one HCl molecule on free-standing monolayer h-BN with a six-atom hole (one ring) whose 6 rim atoms each carry one H (at the transition state for passing through) was studied in r2SCAN+rVV10, where its widening of the opening (mean in-plane move of the nearest atoms away from the guest) equals 0.22 Å.